DFT results

RPBE predicts that the (1-10) surface of Pd13B2 (P-1) has a surface energy σ of 1.23 J/m2. Experimentally, CaZnSiO4·H2O (Cc) has a density of 3.33 g/cm³ (clinohedrite, specific gravity of mineral). PBE0 gives CaZnSiO4·H2O (Cc) a calculated lowest direct bandgap of 6.30 eV, a crystallographic density D_x of 3.32 g/cc and a ΔE vs. competing phases of 1 meV atom⁻¹. r²SCAN gives Cl2La2O7Ta2 (C2/m, #12) a crystallographic density D_x of 6.94 g/cc, a ΔE vs. competing phases of -7 meV atom⁻¹ and a cohesive energy of 6.85 eV atom⁻¹. r²SCAN+rVV10 gives brownmillerite Sr2In2O5 (Ima2) a vertical energy gap from the conduction band edge to the next band up of 2.88 eV, a smallest separation ΔE_min to the next band for near-edge hole states of 0.72 eV, a m_h* along the lightest direction of 0.41 m₀, a splitting between the spin-up and spin-down valence band maxima of 0.00 eV and a VB1–VB2 splitting at the VBM of 0.79 eV. r²SCAN predicts that the lithium niobium sulfide Li3NbS4 (P-43m, #215) has an E_f of -1.31 eV atom⁻¹. HSE gives the potassium lanthanum niobium oxide KLa2NbO6 (C2/m, #12) a calculated band-gap energy of 5.27 eV. r²SCAN+rVV10 predicts that the strontium mercury selenide Sr2HgSe3 (Cc, #9) has a crystallographic density D_x of 5.88 g/cc, a ΔE vs. competing phases of 110 meV atom⁻¹ and a cohesive energy of 3.69 eV atom⁻¹. HSE gives the calcium magnesium vanadium oxide Ca7MgV8O16 (C2/m, #12) a largest atomic magnetic moment of 2.20 Bohr magnetons, a μ_0M_s of 0.00 T and an energy of the lowest non-ferromagnetic order relative to the ferromagnetic state of -142 meV per magnetic atom.